## CuGeSr2 (R3m, #160)
PBEsol results
near-EF spin polarization: -3.23 %
largest local spin magnetic moment μ_spin: 0.025 μ_B
Poisson's ratio from the Hill-averaged bulk and shear moduli: 0.290
longitudinal acoustic velocity (polycrystalline average): 3.011 km s⁻¹
shear sound speed (polycrystalline): 1.637 km s⁻¹
Debye temperature from elastic wave velocities: 171.8 K

## AgEuPt4 (F-43m, #216)
PBEsol+U results
remark: not the ground state
near-EF spin polarization: 12.77 %
largest local spin magnetic moment μ_spin: 6.643 μ_B

## CrF6Na (Fm-3m, #225), on the lattice of NaMoF6
MS-PBEl results
near-EF spin polarization: 100 %
largest local spin magnetic moment μ_spin: 1.107 μ_B

## CrMo3N4 (R-3m, #166)
r²SCAN results
near-EF spin polarization: 9.92 %